- zircon (ZrSiO4), Al-on-Si substitution (Al(Si)), charge 0, spin 1/2, about Cs symmetry, nucleus: Si with 4 O at 1.62 to 1.63 Å, 3.55 Å from the atom with the most spin, mean of 2 alike: r2SCAN on HSE06 geometries (remark: a lower, rearranged state exists) local spin population from Voronoi analysis -0.001 electrons
- 4H-SiC, C–Cl complex (C(Si)–Cl(C)), 4H polytype, charge +2, spin 1/2, on the hexagonal site of Si and the quasi-cubic site of C, about Cs symmetry, nucleus: Si with 4 C at 1.87 to 1.91 Å, 2.61 Å from the atom with the most spin, mean of 2 alike: hybrid DFT (HSE06) local spin population from Voronoi analysis 0.037 electrons, s contribution to the site's PAW-sphere spin magnetisation 0.006 electrons, p-orbital spin population in the atom's PAW sphere 0.007 electrons, d contribution to the site's PAW-sphere spin magnetisation 0.008 electrons
- alpha-Al2O3, C–F complex (C(O)–F(O)), charge +1, spin 1, about C1 symmetry, nucleus: F with 2 Al at 1.87 to 1.97 Å, part of the defect, 2.74 Å from the atom with the most spin: PBEsol on HSE06 geometries (remark: the ground state is unsure) local spin population from Voronoi analysis 0.003 electrons
- HfZrO4 (space group Pc), Si on Hf's site next to W on Hf's site, polar orthorhombic phase, Hf and Zr in alternate (001) planes, charge +1, spin 1/2, about C1 symmetry, nucleus: W with 7 O at 1.87 to 2.36 Å, part of the defect and with the most spin: PBEsol on HSE06 geometries local spin population from Voronoi analysis 0.673 electrons
- hexagonal La2O3, Hf–Sr complex (Hf(La)–Sr(La)), charge +1, spin 1/2, about C1 symmetry, nucleus: La with 7 O at 2.34 to 2.80 Å, 2.8 Å from the atom with the most spin: hybrid DFT (HSE06) (remark: a lower, rearranged state exists) local spin population from Voronoi analysis -0.007 electrons, p-orbital spin population in the atom's PAW sphere -0.001 electrons, d contribution to the site's PAW-sphere spin magnetisation -0.003 electrons, f-orbital spin population in the atom's PAW sphere -0.001 electrons
- diamond cubic Si (space group Fd-3m), Al on Si's site next to Au on Si's site, charge 0, spin 1, about C3v symmetry, nucleus: Si with 4 Si at 2.36 to 2.37 Å, 5.78 Å from the atom with the most spin, mean of 3 alike: DD-PBE0 on HSE06 geometries (remark: the ground state is unsure) local spin population from Voronoi analysis 0.020 electrons
- beta-Si3N4 (space group #176), interstitial Ag (Ag(i)), charge 0, spin 1/2, about C3h symmetry, nucleus: Si with 4 N at 1.72 to 1.77 Å, 2.71 Å from the atom with the most spin, mean of 3 alike: hybrid DFT (HSE06) local spin population from Voronoi analysis 0.016 electrons, p-orbital spin population in the atom's PAW sphere 0.001 electrons, d contribution to the site's PAW-sphere spin magnetisation 0.003 electrons
- zinc-blende Si0.5Ge0.5 (space group #216), Sn–vacancy complex (Sn(Ge)–V(Si)), an ordered alloy, charge -1, spin 1/2, about Cs symmetry, nucleus: Si with 3 Ge at 2.39 to 2.45 Å and 1 Sn at 2.73 Å, 4.25 Å from the atom with the most spin: DD-PBE0 on HSE06 geometries (remark: sensitive to the k-mesh) local spin population from Voronoi analysis -0.016 electrons
- wurtzite GaN (space group P63mc), As on N's site next to interstitial F, charge 0, spin 1/2, about Cs symmetry, nucleus: F with 3 Ga at 2.04 to 2.15 Å and 1 As at 2.15 Å, part of the defect, 2.15 Å from the atom with the most spin: PBEsol on HSE06 geometries (remark: this charge is never the stable one) local spin population from Voronoi analysis 0.123 electrons
- cubic InP (space group #216), C–P complex (C(P)–P(In)), charge 0, spin 1/2, about Cs symmetry, nucleus: P with 4 In at 2.56 to 2.57 Å, 4.33 Å from the atom with the most spin: PBEsol on HSE06 geometries local spin population from Voronoi analysis 0.028 electrons
- monoclinic HfO2 (space group #14), Nb–Sn complex (Nb(Hf)–Sn(Hf)), charge -2, spin 1/2, about C1 symmetry, nucleus: Hf with 7 O at 2.04 to 2.25 Å, 3.54 Å from the atom with the most spin: r2SCAN on HSE06 geometries local spin population from Voronoi analysis 0.003 electrons
- ZB GaAs, Ga–Ga complex (Ga(As)–Ga(As)), charge 0, spin 1, about Cs symmetry, nucleus: Ga with 4 Ga at 2.40 to 2.57 Å, part of the defect and with the most spin, mean of 2 alike: PBEsol on HSE06 geometries (remark: the ground state is unsure; not a gapped ground state in this method) local spin population from Voronoi analysis 0.197 electrons